vanadium antimonide V3Sb2 (R-3m, rhombohedral) / LDA / density of states within about 0.2 eV of the Fermi level 0.897 states/eV per atom